Calculated properties

GGA-PBEsol gives ordered Cd0.5Zn0.5S0.5Se0.5 [Pmm2] a Hill-averaged shear modulus G_H of 22.34 GPa, a modulus of elasticity (Hill average) of 59.97 GPa, a polycrystalline Poisson's ratio ν (Hill average) of 0.342, a longitudinal sound velocity v_l (polycrystalline) of 4.262 km s⁻¹ and an aggregate shear-wave velocity V_S of 2.088 km s⁻¹.
GGA-PBEsol predicts that wurtzite GaAs [P63mc] has a Hill-averaged shear modulus G_H of 41.04 GPa, a modulus of elasticity (Hill average) of 103.1 GPa, a relative energy vs. the sphalerite-type polymorph of 11.19 meV atom⁻¹, a polycrystalline Poisson's ratio ν (Hill average) of 0.257 and a Vickers hardness H_V from an empirical formula of 6.197 GPa. When GaAs (F-43m) is measured, the shear modulus is 46.6 GPa, the Young's modulus is 117 GPa, the Poisson's ratio is 0.24 and the microindentation hardness is 721 kgf/mm².
PET-OMat-S (machine-learned potential) gives V3Co3SnGeSi2 [Pm] a Hill-averaged shear modulus G_H of 58.37 GPa, a modulus of elasticity (Hill average) of 153.5 GPa, a polycrystalline Poisson's ratio ν (Hill average) of 0.315, a longitudinal sound velocity v_l (polycrystalline) of 5.683 km s⁻¹, an aggregate shear-wave velocity V_S of 2.956 km s⁻¹ and a θ_D from the mean sound velocity of 405.3 K.
Stillinger-Weber (force field) gives ordered ZnS0.75Te0.25 [P3m1] a Hill-averaged shear modulus G_H of 35.89 GPa, a modulus of elasticity (Hill average) of 96.86 GPa, a c11 of 188.4 GPa, a c12 of 97.13 GPa, a c13 of 71.65 GPa and a c33 of 131.6 GPa.